According to DFT-PBEsol, Co3In2B2 (space group Cmmm, no. 65) has a lowest Γ-point phonon frequency excluding acoustic modes (imaginary reported as negative) of 57.83 1/cm.

At the PET-OMat-S+D3(BJ) (machine-learned potential) level, Na2PtI6 (space group R-3, no. 148) (under uniaxial strain of +3% in the [11-20] direction, other dimensions fixed) shows a lowest Γ-point phonon frequency excluding acoustic modes (imaginary reported as negative) of 37.65 1/cm.